DFT results

Q: What does r²SCAN on HSE06 geometries give for Mn_Ga–Ca_Ga in wurtzite gallium(III) nitride (charge -1, spin 2, about Cs symmetry, nucleus: Ga with 4 N at 1.91 to 1.97 Å, 3.22 Å from the atom with the most spin, mean of 2 alike) (remark: the sign means little, as η is near 1)?
A: The quadrupole coupling eQVzz/h of ⁶⁹Ga is 9.86 MHz.